First-principles data

r2SCAN meta-GGA gives a Zn atom (bonded to 4 O; 3.91 Å from the defect) at interstitial H (charge -1; as H on metal; nearest metals Zn at 1.6 Å, In at 1.9 Å, Zn at 2.6 Å, Ga at 3.0 Å and In at 3.3 Å) in am-InGaZnO₄ (remark: such values missed their lab check; a learned potential made the glass; usually not the lowest form at this charge; the sign means little, as η is near 1) a C_Q(⁶⁷Zn) of -17.2 MHz and a quadrupolar asymmetry parameter η_Q of 0.98. r2SCAN with semicore states predicts that a Zn atom (bonded to 5 O at 1.99 to 2.12 Å) in a-In–Ga–Zn–O with cation ratio In:Ga:Zn = 3:1:2 (undefected host, quenched structure no. 6) (remark: such values missed their lab check; a learned potential made the glass) has a C_Q(⁶⁷Zn) of 14.4 MHz. r2SCAN meta-GGA predicts that a Zn atom (bonded to 5 O; to 4 O without the defect; 3.36 Å from the defect) at an O vacancy (charge 0; the missing O was bonded to 1 In, 1 Ga and 1 Zn; nearest metals Ga at 1.5 Å, Zn at 1.6 Å, In at 2.2 Å, Zn at 3.3 Å and Zn at 3.4 Å) in amorphous In-Ga-Zn oxide (In:Ga:Zn = 2:1:2) (remark: such values missed their lab check; a learned potential made the glass) has a C_Q(⁶⁷Zn) of 21.0 MHz and a quadrupolar asymmetry parameter η_Q of 0.88. r2SCAN meta-GGA gives a Zn atom (bonded to 4 O; 3.90 Å from the defect) at an O vacancy holding two H (charge +2; as one H on metal and a hydroxyl; the missing O was bonded to 3 In and 1 Zn; nearest metals In at 2.0 Å, In at 2.5 Å, In at 2.6 Å, Zn at 2.6 Å and In at 3.6 Å) in a-In–Ga–Zn–O with cation ratio In:Ga:Zn = 5:1:3 (remark: such values missed their lab check; a learned potential made the glass) a C_Q(⁶⁷Zn) of 24.8 MHz and a quadrupolar asymmetry parameter η_Q of 0.87. r2SCAN meta-GGA gives a Zn atom (bonded to 4 O; 3.59 Å from the defect) at an O vacancy holding one H (charge +1; as H on metal; the missing O was bonded to 2 Ga and 1 Zn; nearest metals Zn at 1.9 Å, Ga at 1.9 Å, Ga at 1.9 Å, Ga at 3.2 Å and Ga at 3.4 Å) in a-In–Ga–Zn–O with cation ratio In:Ga:Zn = 1:1:4 (remark: such values missed their lab check; a learned potential made the glass) a C_Q(⁶⁷Zn) of -18.1 MHz and a quadrupolar asymmetry parameter η_Q of 0.26. r2SCAN meta-GGA predicts that a Zn atom (bonded to 4 O; 3.44 Å from the defect) at an O vacancy (charge +2; the missing O was bonded to 1 Ga and 3 Zn; nearest metals Zn at 1.9 Å, Zn at 2.4 Å, Ga at 2.8 Å, Zn at 3.0 Å and Zn at 3.1 Å) in amorphous In-Ga-Zn oxide (In:Ga:Zn = 1:3:6) (remark: such values missed their lab check; a learned potential made the glass) has a C_Q(⁶⁷Zn) of 17.7 MHz and a quadrupolar asymmetry parameter η_Q of 0.52. HSE06 on r2SCAN geometries predicts that a Zn atom (bonded to 4 O; 2.69 Å from the defect) at interstitial H (charge +1; as a hydroxyl; nearest metals Ga at 2.4 Å, Zn at 2.5 Å, In at 2.5 Å, Zn at 2.7 Å and In at 2.7 Å) in a-In–Ga–Zn–O with cation ratio In:Ga:Zn = 4:2:3 (remark: such values missed their lab check; a learned potential made the glass) has a C_Q(⁶⁷Zn) of 26.4 MHz. LAK on r2SCAN geometries predicts that a Zn atom (bonded to 4 O; 3.52 Å from the defect) at an O vacancy holding one H (charge -1; as H on metal; the missing O was bonded to 1 In and 3 Zn; nearest metals Zn at 1.5 Å, Zn at 1.8 Å, In at 2.0 Å, Zn at 2.5 Å and Zn at 3.1 Å) in amorphous indium-zinc oxide (1:3 In:Zn) (remark: such values missed their lab check; a learned potential made the glass; it may ionize in a larger cell; metals trap two of the electrons, and in HSE06 such forms are almost never as stable as charge +1) has a C_Q(⁶⁷Zn) of 47.4 MHz.